Computed values

Compound; Theory; Remark; Result
Mg diffusion in bulk fcc Al; PBEsol; the same calculation in r2SCAN missed its lab check; "E(substitutional Mg) − E(most stable Mg state there) 0.00 eV; energy of the Mg_Al–V_Al pair relative to the most stable Mg state there 0.75 eV"
magnesium volume diffusion in crystalline fcc iridium; PBEsol; the same calculation in r2SCAN missed its lab check; "E(substitutional Mg) − E(most stable Mg state there) 0.00 eV; energy of the Mg_Ir–V_Ir pair relative to the most stable Mg state there 1.84 eV"